PtSb2 (Pa-3): calculated and measured properties

### Lattice thermal conductivity at 300 K
| source | value | notes |
|---|---|---|
| Boltzmann equation in PET-MAD, on a structure that the potential relaxed and DFT didn't, by the Boltzmann equation in a learned potential | 14.8 W/(m K) | calculated |
| measured | 0.4 W/(cm K), or 40 W/(m K) | thermal conductivity, pyrite, single crystal, 300 K, total, 1-5e17 cm-3 active impurities |
| measured | 39 W/(m K) | thermal conductivity, 300 K, p-type sample, intrinsic at this temperature |